Computed values

At the r²SCAN+U level, NiTeO₄ in Pnc2, No. 30 shows a volume of 10.8 Å³/atom.
According to HSE06 fit to orders, the chromium oxide Cr₂O₃ in R3̄c, No. 167 (transition: Néel) has a mean-field Néel temperature by the fit to orders in HSE06 of 297 K, a Curie-Weiss temperature by the fit to orders in HSE06 of -204 K, a magnon bandwidth by the fit to orders in HSE06 of 57 meV and a magnon speed by the fit to orders in HSE06 of 12.3 km/s. When Cr2O3 (R-3c) is measured, the Curie-Weiss temperature is -485 K (Al2O3 type).
At the r2SCAN meta-GGA level, the cobalt silicide CoSi in P2₁/c, No. 14 (spin polarization neglected) shows a density of 6.86 g/cm³, a cohesive energy of 5.15 eV/atom and a states at Fermi level of 0.205 per eV per atom. As measured, CoSi (B20, P213) has a density of 6.5 g/cm³.
According to r2SCAN meta-GGA, the zirconium molybdenum cobalt silicide Zr₃Mo₂Co₂Si₂ in P4/nmm, No. 129 has a net magnetic moment of 0.00 μB/atom.
At the r²SCAN+rVV10 level, the bismuth molybdenum oxide Bi₂MoO₅ in Pc, No. 7 shows a net magnetic moment of 0.00 μB/atom.
At the r²SCAN+rVV10 level, the cobalt titanium sulfide Co₃TiS₅ in P3̄m1, No. 164 (spin polarization neglected) shows a volume of 14.9 Å³/atom.
According to diffusion Monte Carlo on cohesion (with LDA's fixed nodes), Cs₂SiP₂ in Ibam, No. 72 has a cohesive energy by diffusion Monte Carlo of 3.20 eV per atom.
At the the learned potential PET-MAD, at its own relaxed structure and not DFT's level, Mg₃TeO₅ in P1̄, No. 2 shows a volume in a learned potential, at its own relaxed structure of 12.36 Å³ per atom, a formation energy in a learned potential, at its own relaxed structures of -2.289 eV per atom and an energy above rivals in a learned potential, at its own relaxed structures of 94 meV per atom.
According to r²SCAN+rVV10, GeTeS in P21/c has a formation energy of -0.22 eV/atom.
At the r²SCAN+U level, the vanadium molybdenum oxide V₂MoO₅ in P2/c, No. 13 shows a density of 5.27 g/cm³ and an energy above competing phases of 15 meV/atom.
At the r²SCAN+rVV10 level, Ag2S2O5 in P21/c shows a formation energy of -0.96 eV/atom.
According to HSE06 hybrid DFT, the gold gallium oxide AuGa₃O₆ in P2/m, No. 10 has a theoretical band gap of 3.19 eV.
According to r2SCAN meta-GGA, the iron gallium oxide Fe₂₁Ga₇O₄₀ in P1, No. 1 has a net magnetic moment of 0.90 μB/atom.
According to r²SCAN+U, the copper gold chromium oxide CuAuCrO₅ in Pbcm, No. 57 has a theoretical least direct gap of 1.39 eV.
At the r2SCAN meta-GGA level, YTi₃Mo₂Fe₁₂ intermetallic in P6̄2m, No. 189 shows a density of 7.34 g/cm³, an energy above competing phases of 106 meV/atom, a cohesive energy of 4.75 eV/atom and a states at Fermi level of 0.63 per eV per atom.
At the r2SCAN meta-GGA level, the (100) surface of CdPo in F-43m shows a surface energy of 0.25 J/m2.
According to r2SCAN meta-GGA, Na₅LiB₆O₁₂ in C2, No. 5 has a shear modulus of 97 GPa and a Young's modulus of 243 GPa.
At the r2SCAN meta-GGA level, TiGeRuO₆ in Pc, No. 7 shows a volume of 10.1 Å³/atom.
At the r2SCAN meta-GGA level, Mn₂Ir intermetallic in Cmcm, No. 63 shows a shear modulus of 101 GPa and a Young's modulus of 250 GPa.
According to PET-MAD, harmonic, on a structure that the potential relaxed and DFT didn't, the magnesium gallium oxide Mg₃Ga₂O₄ in P2₁/m, No. 11 has a lowest optical phonon at Γ (negative if imaginary) by a learned potential of 8 cm⁻¹, a highest phonon at Γ without the LO shift by a learned potential of 720 cm⁻¹, a lowest phonon among the waves that double the cell (negative if imaginary) by a learned potential of -5 cm⁻¹ and a top of the phonon spectrum by a learned potential of 727 cm⁻¹.
At the r²SCAN+rVV10 level, the zinc gallium tin antimonide ZnGaSnSb₃ in I4̄, No. 82 shows a net magnetic moment of 0.00 μB/atom.
At the HSE06 hybrid DFT level, CsMn₄AsS₃ in Cmcm, No. 63 shows a theoretical band gap of 2.70 eV.
According to r²SCAN+rVV10, Mg2SnS4 in I-42d has a shear modulus of 24 GPa and a Young's modulus of 62 GPa.
According to r2SCAN meta-GGA, Rh4Sb3As in Pm has a volume of 17.9 Å³/atom.
According to r2SCAN meta-GGA, NaAgCuAuS₂ in P2/m, No. 10 has a density of 6.35 g/cm³, an energy above competing phases of 37 meV/atom and a cohesive energy of 3.33 eV/atom.
According to r2SCAN meta-GGA, Zn2In2NbN5 in P21 has a density of 6.35 g/cm³ and an energy above competing phases of 11 meV/atom.
According to r²SCAN+rVV10, Fe2SiO3Se in Pbam has a density of 4.00 g/cm³, an energy above competing phases of 88 meV/atom and a cohesive energy of 5.45 eV/atom.
According to r2SCAN meta-GGA, CoZn in C2221 has a net magnetic moment of 0.84 μB/atom.
At the r2SCAN meta-GGA level, Zr9C in P63/mmc shows a formation energy of -0.20 eV/atom.
According to r2SCAN meta-GGA, ScTi4Co3Pd12 in R3m has a formation energy of -0.57 eV/atom.
According to r2SCAN meta-GGA, the (110) facet of tantalum niobium manganese phosphide TaNb₄Mn₄P₄ in I4/m, No. 87 has a surface energy of 1.89 J/m2.
At the r2SCAN meta-GGA level, PdPt₂Au intermetallic in P2/m, No. 10 shows a net magnetic moment of 0.00 μB/atom.